Sr2MnSnSe5 in Cmc2_1 by hybrid DFT (HSE06) → calculated direct gap Eg^dir 0.71 eV, calculated SOC-corrected band gap 0.67 eV
PbTbCuSe3 in Pnma by hybrid DFT (HSE06) (remark: 4f levels left out) → calculated direct gap Eg^dir 2.14 eV
Ba4WN4Cl2 in P2_1/m by hybrid DFT (HSE06) → calculated direct gap Eg^dir 3.34 eV, calculated SOC-corrected band gap 3.31 eV, calculated minimum vertical band gap in the presence of SOC 3.33 eV
RbLiCN2 in P2/c by DFT (r2SCAN) → calculated direct gap Eg^dir 4.34 eV
C4H7N3O2S in P2/c by hybrid DFT (HSE06) → calculated direct gap Eg^dir 4.19 eV, calculated SOC-corrected band gap 4.19 eV
Rb2LiGdF6 in Fm-3m by hybrid DFT (HSE06) → calculated direct gap Eg^dir 8.90 eV
CsLa(SeO3)2 in C2/c by hybrid DFT (HSE06) → calculated direct gap Eg^dir 5.57 eV, calculated SOC-corrected band gap 5.49 eV
K3Ce3HfS8 in R-3m by hybrid DFT (HSE06) → calculated direct gap Eg^dir 2.69 eV
Fr2VSe2S in C2/m by r²SCAN+rVV10 → calculated direct gap Eg^dir 1.00 eV, calculated SOC-corrected band gap 0.95 eV, calculated minimum vertical band gap in the presence of SOC 1.00 eV
K2Rh2NpSe6 in C2/m by hybrid DFT (HSE06) → calculated direct gap Eg^dir 1.83 eV
RbTb2CuS4 in Cmcm by hybrid DFT (HSE06) (remark: 4f levels left out) → calculated direct gap Eg^dir 2.08 eV
ordered K0.5Li0.5InBr4 in I-4m2 by hybrid DFT (HSE06) → calculated direct gap Eg^dir 3.92 eV, calculated SOC-corrected band gap 3.80 eV, calculated minimum vertical band gap in the presence of SOC 3.80 eV